The reaction SiH3CH3(g) → SiH2CH3* + H* (dissociative adsorption) at the two atoms of one dimer (bare Ge and bare Ge) on clean (2×1)-reconstructed Si<sub>0.5</sub>Ge<sub>0.5</sub>(001) under −2.0% epitaxial strain, matched to Si (surface cell area 2.36 nm²) was studied in transition-state theory on HSE06-D3(BJ)//r2SCAN+rVV10 (remark: r2SCAN+rVV10 missed its lab check on barriers; one random arrangement of the alloy), where its lg(k/s⁻¹), adsorbed state → TS, at 800 °C equals 9.6 and its lg(k/s⁻¹), adsorbed state → TS, at 1000 °C equals 10.1.
Within transition-state theory on HSE06-D3(BJ)//r2SCAN+rVV10 with a CCSD(T) cluster correction, the etch step (*Si)3SiH + I(g) → (*Si)3Si• + HI(g) (I• taking H) on Si(111) with a single hydrogen atom chemisorbed on each first-layer silicon atom (1.15 nm² supercell) (remark: this method missed its lab check on barriers; semilocal DFT tends to lower or remove radicals' barriers; the products lie above the transition state; the saddle may be that of another motion) is found to have a log₁₀[k(25 °C)/s⁻¹] for reaction from the adsorbed complex of 9.4 and a log₁₀[k(250 °C)/s⁻¹] for reaction from the adsorbed complex of 11.5.
Within transition-state theory on HSE06-D3(BJ)//r2SCAN+rVV10 with a CCSD(T) cluster correction, the etch step (*O)3SiCl + HF(g) + HF(g) → (*O)3SiF + HCl(g) + HF(g) (HF replacing Cl, with a second HF as the proton's relay) on α-cristobalite SiO<sub>2</sub>(101) surface with a coverage of 4.9 Cl/nm² (1.63 nm² supercell) (remark: r2SCAN+rVV10 missed its lab check on barriers) is found to have a log₁₀[k(25 °C)/s⁻¹] for reaction from the adsorbed complex of -10.6, a log₁₀[k(250 °C)/s⁻¹] for reaction from the adsorbed complex of -1.4 and a log₁₀[k(600 °C)/s⁻¹] for reaction from the adsorbed complex of 3.4.